Calculated properties

1. Y₈Bi₂Te₃S₃ (C2/m): WC (remark: doubtful: it includes the strain energy of another functional's geometry) ΔE_mix vs. Cmmm Y₄BiTe₃ and Cmmm Y₄BiS₃ 68.43 meV/atom